an isolated system of one neutral chlorine atom and one neutral tin atom (lowest state found, E(AB) − E(A) − E(B)) was studied in scalar-relativistic r2SCAN (remark: not checked against measurements), where its interaction energy (0.25 Å apart) equals 8925.4 eV, its interaction energy (0.3 Å apart) equals 5963.1 eV, its interaction energy (0.35 Å apart) equals 4072.8 eV, its interaction energy (0.4 Å apart) equals 2855.4 eV, its interaction energy (0.45 Å apart) equals 2068.9 eV and its interaction energy (0.5 Å apart) equals 1542.0 eV.
Within scalar-relativistic CCSD(T), an isolated system of one neutral hydrogen atom and one neutral nitrogen atom (lowest state found, E(AB) − E(A) − E(B)) (remark: not checked against measurements) is found to have an interaction energy (0.25 Å apart) of 140.6 eV, an interaction energy (0.3 Å apart) of 95.03 eV, an interaction energy (0.35 Å apart) of 64.86 eV, an interaction energy (0.4 Å apart) of 44.27 eV, an interaction energy (0.45 Å apart) of 29.97 eV and an interaction energy (0.5 Å apart) of 19.90 eV.
Within scalar-relativistic r2SCAN, an isolated pair of neutral Ne and Br atoms (lowest electronic state found, relative to the separate atoms) (remark: not checked against measurements) is found to have an interaction energy (1.6 Å apart) of 5.825 eV, an interaction energy (1.8 Å apart) of 2.763 eV, an interaction energy (2 Å apart) of 1.262 eV, an interaction energy (2.2 Å apart) of 0.551 eV, an interaction energy (2.4 Å apart) of 0.224 eV and an interaction energy (2.6 Å apart) of 0.079 eV.
Within scalar-relativistic MP2, an isolated system of one neutral iron atom and one neutral mercury atom (lowest state found, E(AB) − E(A) − E(B)) (remark: not checked against measurements; less sure, as one determinant describes the pair poorly) is found to have an interaction energy (1.1 Å apart) of 112.3 eV, an interaction energy (1.4 Å apart) of 33.90 eV, an interaction energy (1.6 Å apart) of 14.57 eV, an interaction energy (2 Å apart) of 2.778 eV and an interaction energy (2.2 Å apart) of 1.220 eV.